Q: What does optB88-vdW give for scheelite-type LuVO4 (I41/a) (+1% biaxial strain in the (110) plane, other dimensions held)?
A: The calculated minimum direct band gap is 2.545 eV.
When unstrained LuVO4 (I41/amd) is measured, the band gap is 3.8 eV (single crystal).

Q: What does DD-r2SCANH give for FrInO2 (I-42d)?
A: The calculated minimum direct band gap is 4.288 eV.

Q: What does M05 give for CsI6ScSr (P312)?
A: The calculated minimum direct band gap is 4.704 eV.

Q: What does evGW0@PBEsol give for SbOF (antimony(III) oxyfluoride) (Pna21)?
A: The calculated minimum direct band gap is 5.781 eV.

Task: estimate the DFT (r2SCAN) result for CdZnSeTe (I212121) (at 8 GPa).
Answer: calculated minimum direct band gap 1.445 eV

Task: estimate the ωB97X result for HgS2Sn (R3m).
Answer: calculated minimum direct band gap 5.339 eV

Task: estimate the B1WC result for Ba2F6Mg (I4/mmm) (biaxially strained by +0.75% in the (001) plane).
Answer: calculated minimum direct band gap 8.703 eV

Task: estimate the PBEsol+D3(BJ) result for AlAsIn2P2 (I-4m2) (biaxially strained by +1.6% in the (001) plane).
Answer: calculated minimum direct band gap 0.775 eV